DFT results

compound  symmetry  system  functional  remark  substitution energy [eV]
tetragonal CsAgCdTe2  I-4m2, no. 119  Al_Cd center, 1 in 5  HSE06  doubtful: it includes the strain energy of another functional's geometry  1.23
tetragonal Nb3Al5  P4/mmm, no. 123  Pb_Al center (next to 6 Al and 6 Nb), 1 in 20  LDA  doubtful: it includes the strain energy of another functional's geometry  1.89
tetragonal Co3PtAl4  P4/mmm, no. 123  Si_Al center, 1 in 16  BEEF-vdW  doubtful: it includes the strain energy of another functional's geometry  0.52
cubic NbCo4Cu  F-43m, no. 216  Zn_Co center, 1 in 16  optB88-vdW  doubtful: it includes the strain energy of another functional's geometry  0.17
cubic MoNi5  F-43m, no. 216  Pb_Mo center, 1 in 4  PBEsol  -  1.10
rhombohedral Ti4MoC4N  R-3m, no. 166  Ru_Mo center, 1 in 4  r2SCAN+SOC  doubtful: it includes the strain energy of another functional's geometry  1.59
monoclinic LaAlGeO5  C2/c, no. 15  H_O center (3-fold site), 1 in 20  HSE06  doubtful: it includes the strain energy of another functional's geometry  6.54
orthorhombic Ir2Si  Pnma, no. 62  Co_Si center, 1 in 8  r2SCAN  -  2.13